transition-state theory with Eckart tunneling on ωB97M-V//ωB97X-D3(BJ) predicts that VOCl3(g) + HN(CH3)2(g) → VO(N(CH3)2)Cl2(g) + HCl(g) (remark: this method missed its lab check on rates) has a decadic logarithm of the fraction of reactive collisions in the infinite-pressure limit at 100 °C of -10.2, a decadic logarithm of the fraction of reactive collisions in the infinite-pressure limit at 200 °C of -9.1, a decadic logarithm of the fraction of reactive collisions in the infinite-pressure limit at 300 °C of -8.4 and a decadic logarithm of the fraction of reactive collisions in the infinite-pressure limit at 400 °C of -7.9.

transition-state theory with Eckart tunneling on ωB97M-V//ωB97X-D3(BJ) gives the gas-phase conversion of MoF6 to MoBrF5 via protonolysis by HBr with release of HF (remark: this method missed its lab check on rates; part of the path wasn't followed, so the barrier may be higher) a decadic logarithm of the fraction of reactive collisions in the infinite-pressure limit at 100 °C of -17.0, a decadic logarithm of the fraction of reactive collisions in the infinite-pressure limit at 200 °C of -14.2, a decadic logarithm of the fraction of reactive collisions in the infinite-pressure limit at 300 °C of -12.3 and a decadic logarithm of the fraction of reactive collisions in the infinite-pressure limit at 400 °C of -10.9.

transition-state theory with Eckart tunneling on ωB97M-V//ωB97X-D3(BJ) predicts that the gas-phase abstraction Ir(EtCp)(CO)2 + O → Ir(cyclo[C(CH2CH2)CHCHCHCH])(CO)2 + OH (remark: not checked against measurements) has a decadic logarithm of the fraction of reactive collisions in the infinite-pressure limit at 100 °C of -1.7, a decadic logarithm of the fraction of reactive collisions in the infinite-pressure limit at 200 °C of -2.1, a decadic logarithm of the fraction of reactive collisions in the infinite-pressure limit at 300 °C of -2.3 and a decadic logarithm of the fraction of reactive collisions in the infinite-pressure limit at 400 °C of -2.4.

transition-state theory with Eckart tunneling on ωB97M-V//ωB97X-D3(BJ) gives the (EtCp)Rh(CO)2 + HBr gas-phase protolysis to RhBr(CO)2 + EtCpH (EtCpH: 1-ethylcyclopentadiene) (remark: this method missed its lab check on rates) a decadic logarithm of the fraction of reactive collisions in the infinite-pressure limit at 100 °C of -16.0, a decadic logarithm of the fraction of reactive collisions in the infinite-pressure limit at 200 °C of -13.6, a decadic logarithm of the fraction of reactive collisions in the infinite-pressure limit at 300 °C of -12.0 and a decadic logarithm of the fraction of reactive collisions in the infinite-pressure limit at 400 °C of -10.8.

transition-state theory with Eckart tunneling on ωB97M-V//ωB97X-D3(BJ) gives the gas-phase reaction Al(CH3CH(CH3)O)(CH3)2 + SiCl(OSiH3)3 → Al(CH3)2Cl + Si(OSiH3)3(OCH(CH3)2) (second reactant: a molecular model of a chloride; surface modeled: silica) (remark: not checked against measurements; overstated, as the saddle lies below the reactants) a decadic logarithm of the fraction of reactive collisions in the infinite-pressure limit at 100 °C of -4.9, a decadic logarithm of the fraction of reactive collisions in the infinite-pressure limit at 200 °C of -5.7, a decadic logarithm of the fraction of reactive collisions in the infinite-pressure limit at 300 °C of -6.1 and a decadic logarithm of the fraction of reactive collisions in the infinite-pressure limit at 400 °C of -6.3.

transition-state theory with Eckart tunneling on ωB97M-V//ωB97X-D3(BJ) predicts that the gas-phase abstraction by CH3 from Cu(dmap)2, giving Cu(CH3N(CH3)CH2C(CH3)O)(dmap) and CH4 (dmap: 1-dimethylamino-2-propoxide) (remark: not checked against measurements; spin-contaminated) has a decadic logarithm of the fraction of reactive collisions in the infinite-pressure limit at 100 °C of -7.2, a decadic logarithm of the fraction of reactive collisions in the infinite-pressure limit at 200 °C of -6.6, a decadic logarithm of the fraction of reactive collisions in the infinite-pressure limit at 300 °C of -6.2 and a decadic logarithm of the fraction of reactive collisions in the infinite-pressure limit at 400 °C of -5.8.

transition-state theory with Eckart tunneling on ωB97M-V//ωB97X-D3(BJ) gives the gas-phase protolysis W(NH2)3Br2 + NH3 → W(NH2)4Br + HBr (remark: this method missed its lab check on rates; strong spin-orbit coupling is left out) a decadic logarithm of the fraction of reactive collisions in the infinite-pressure limit at 100 °C of -10.0, a decadic logarithm of the fraction of reactive collisions in the infinite-pressure limit at 200 °C of -8.7, a decadic logarithm of the fraction of reactive collisions in the infinite-pressure limit at 300 °C of -7.9 and a decadic logarithm of the fraction of reactive collisions in the infinite-pressure limit at 400 °C of -7.2.

transition-state theory with Eckart tunneling on ωB97M-V//ωB97X-D3(BJ) gives the gas-phase abstraction Ti(CH3CH(CH3)O)4 + OH → Ti(CH3CH(CH2)O)(CH3CH(CH3)O)3 + H2O (remark: not checked against measurements; overstated, as the saddle lies below the reactants) a decadic logarithm of the fraction of reactive collisions in the infinite-pressure limit at 100 °C of -2.2, a decadic logarithm of the fraction of reactive collisions in the infinite-pressure limit at 200 °C of -2.7, a decadic logarithm of the fraction of reactive collisions in the infinite-pressure limit at 300 °C of -3.0 and a decadic logarithm of the fraction of reactive collisions in the infinite-pressure limit at 400 °C of -3.2.

transition-state theory with Eckart tunneling on ωB97M-V//ωB97X-D3(BJ) predicts that the gas-phase oxidative-addition pathway from Pt(CH2CHCH2)2 + HBr to PtH(CH2CHCH2)2Br (remark: this method missed its lab check on rates; may be far slower at low pressure) has a decadic logarithm of the fraction of reactive collisions in the infinite-pressure limit at 100 °C of -11.8, a decadic logarithm of the fraction of reactive collisions in the infinite-pressure limit at 200 °C of -10.1, a decadic logarithm of the fraction of reactive collisions in the infinite-pressure limit at 300 °C of -8.9 and a decadic logarithm of the fraction of reactive collisions in the infinite-pressure limit at 400 °C of -8.1.

transition-state theory with Eckart tunneling on ωB97M-V//ωB97X-D3(BJ) predicts that Cu(acac)2(g) + Cl(g) → Cu(CH3C(O)CHC(CH2)O)(acac)(g) + HCl(g) (acac: acetylacetonate) (remark: not checked against measurements) has a decadic logarithm of the fraction of reactive collisions in the infinite-pressure limit at 100 °C of -1.3, a decadic logarithm of the fraction of reactive collisions in the infinite-pressure limit at 200 °C of -1.5, a decadic logarithm of the fraction of reactive collisions in the infinite-pressure limit at 300 °C of -1.6 and a decadic logarithm of the fraction of reactive collisions in the infinite-pressure limit at 400 °C of -1.7.

transition-state theory with Eckart tunneling on ωB97M-V//ωB97X-D3(BJ) gives the gas-phase ligand exchange SiH(N(CH3)2)3 + Zn(C2H5)2 → Si(CH2CH3)(N(CH3)2)3 + ZnH(C2H5) (remark: not checked against measurements) a decadic logarithm of the fraction of reactive collisions in the infinite-pressure limit at 100 °C of -21.9, a decadic logarithm of the fraction of reactive collisions in the infinite-pressure limit at 200 °C of -18.9, a decadic logarithm of the fraction of reactive collisions in the infinite-pressure limit at 300 °C of -16.9 and a decadic logarithm of the fraction of reactive collisions in the infinite-pressure limit at 400 °C of -15.5.

transition-state theory with Eckart tunneling on ωB97M-V//ωB97X-D3(BJ) gives the gas-phase silylation MoHCp(CO)3 + SiH4 → MoH(SiH3)(CO)3 + CpH (remark: not checked against measurements; a lower saddle may exist) a decadic logarithm of the fraction of reactive collisions in the infinite-pressure limit at 100 °C of -34.5, a decadic logarithm of the fraction of reactive collisions in the infinite-pressure limit at 200 °C of -28.0, a decadic logarithm of the fraction of reactive collisions in the infinite-pressure limit at 300 °C of -23.7 and a decadic logarithm of the fraction of reactive collisions in the infinite-pressure limit at 400 °C of -20.7.